{"formula": "La₄LiO₈Rh", "sg": "Cmmm, orthorhombic", "xc": "DFT-r2SCAN", "density [g cm⁻³]": 6.42, "ΔE vs. competing phases [meV atom⁻¹]": 17, "cohesion energy [eV/atom]": 6.27}
{"formula": "RhVO₄ (rhodium vanadate)", "sg": "Cmcm, orthorhombic", "xc": "r²SCAN+U", "density [g cm⁻³]": 5.02, "ΔE vs. competing phases [meV atom⁻¹]": -28}
{"formula": "NO2Cl", "sg": "P212121", "xc": "r²SCAN+D4", "density [g cm⁻³]": 1.86, "ΔE vs. competing phases [meV atom⁻¹]": 30}
{"formula": "Ca₂PtZn", "sg": "Pmc2₁, orthorhombic", "xc": "DFT-r2SCAN", "net spin moment [μB/atom]": 0.00}
{"formula": "Br₄InK₂Na", "sg": "P4/mmm, tetragonal", "xc": "DFT-HSE06", "calculated smallest direct band-gap energy Eg,dir [eV]": 2.36}
{"formula": "ZrTaIr2", "sg": "Cmcm", "xc": "DFT-PBE", "bulk modulus [GPa]": 213}
{"formula": "Ni₂Ta", "sg": "Fd3̄m, cubic", "case": "no spin", "xc": "DFT-r2SCAN", "bulk modulus [GPa]": 247}
{"formula": "KMg₄N₃", "sg": "P4/mmm, tetragonal", "xc": "DFT-r2SCAN", "density [g cm⁻³]": 2.40, "ΔE vs. competing phases [meV atom⁻¹]": 220, "cohesion energy [eV/atom]": 3.32}
{"formula": "(110) NbOs₂Re surface", "sg": "Cmcm, orthorhombic", "xc": "DFT-r2SCAN", "workfunction [eV]": 4.21}
{"formula": "LiS₂Y", "sg": "R3̄m, rhombohedral", "xc": "DFT-HSE06", "calculated energy gap [eV]": 2.90}
{"formula": "CsSb₁₂Ti₄", "sg": "Im3̄, cubic", "xc": "DFT-r2SCAN", "net spin moment [μB/atom]": 0.00}
{"formula": "Co₂Pt₂Zn", "sg": "I4/mmm, tetragonal", "case": "double counting: fixed, kelvin: 600", "xc": "PBEsol+DMFT at 600 K with a fixed double counting, paramagnetic", "DMFT spectral gap in the paramagnetic state [eV]": 0.0, "DMFT mass enhancement": 4.0, "electronic specific heat coefficient γ per formula unit from dynamical mean-field theory [mJ/(mol K²)]": 95.6, "largest screened local moment along one axis from paramagnetic DMFT [μ_B]": 1.4, "max. local √⟨m_z²⟩ (DMFT) [μ_B]": 1.83}
{"formula": "In₃Na₈Tl₃Zn₂", "sg": "R3m, rhombohedral", "xc": "DFT-r2SCAN", "average volume per atom [Å³/atom]": 24.0}
{"formula": "Al₂BF₃O₃", "sg": "R32, rhombohedral", "xc": "DFT-HSE06", "calculated smallest direct band-gap energy Eg,dir [eV]": 7.08, "density [g cm⁻³]": 3.29, "ΔE vs. competing phases [meV atom⁻¹]": 314}
{"formula": "Bi₂Pd", "sg": "Pnnm, orthorhombic", "case": "compare: structure", "xc": "RPBE against the same structure", "RPBE energy relative to the lower-energy structure reported for its trial [meV atom⁻¹]": 61}
{"formula": "AgAsK₂", "sg": "Cmcm, orthorhombic", "xc": "DFT-r2SCAN", "ΔHf [eV/atom]": -0.50}
{"formula": "LaAuAs", "sg": "P63/mmc", "xc": "DFT-r2SCAN", "shear modulus μ [GPa]": 36, "Young modulus [GPa]": 93}
{"formula": "TlW2O5N", "sg": "Ima2", "xc": "DFT-r2SCAN", "ΔHf [eV/atom]": -1.78}
{"formula": "Be₂MgO₃", "sg": "Cc, monoclinic", "xc": "DFT-HSE06", "calculated smallest direct band-gap energy Eg,dir [eV]": 7.17}
{"formula": "K₂PdF₄ (potassium tetrafluoropalladate(II))", "sg": "P4/mmm, tetragonal", "xc": "DFT-PBEsol", "fixed-lattice dE_g/dT near 300 K [meV/K]": -2.060, "optical dielectric constant ε∞ (PBEsol)": 2.4, "static dielectric permittivity εs from the PBEsol functional": 4.8, "average polar phonon energy (PBEsol) [meV]": 30}
{"formula": "Ba2BiO3I", "sg": "R3", "xc": "r²SCANh", "ΔHf [eV/atom]": -2.07}
{"formula": "KMnOCl2", "sg": "P4/mmm", "xc": "r²SCAN+U+rVV10", "density [g cm⁻³]": 3.20, "ΔE vs. competing phases [meV atom⁻¹]": 199}
{"formula": "H₅LiO₆Te", "sg": "Pc, monoclinic", "xc": "r²SCAN+rVV10", "average volume per atom [Å³/atom]": 8.2}
{"formula": "BrIrSe", "sg": "P2₁/m, monoclinic", "xc": "r²SCAN+D4", "density [g cm⁻³]": 8.47, "ΔE vs. competing phases [meV atom⁻¹]": 41}